monoclinic HfO2 (P21/c), In on Hf's site next to Sc on Hf's site, charge -1, spin 1/2, about C1 symmetry, nucleus: Hf with 7 O at 2.05 to 2.25 Å, 2.1 Å from the atom with the most spin by r2SCAN on HSE06 geometries (remark: a lower, rearranged state exists) -> integrated spin magnetization in the atom's Voronoi volume -0.009 electrons